First-principles data

According to r2SCAN+rVV10 with HSE06 band edges, R-3m RbTbS2(10-14) on P-4m2 Si3Ge(210) [diamond structure (310)] (remark: 4f levels left out) has a valence band discontinuity ΔEv (positive if higher in RbTbS2) of -1.40 eV and a conduction band discontinuity ΔEc (positive if higher in RbTbS2) of 0.897 eV.

According to r2SCAN+rVV10 with HSE06 band edges, a film of scheelite-type HfGeO4 (001) on orthorhombic BeSiN2 (010) has a valence band discontinuity ΔEv (positive if higher in HfGeO4) of -0.612 eV and a conduction band discontinuity ΔEc (positive if higher in HfGeO4) of -0.872 eV.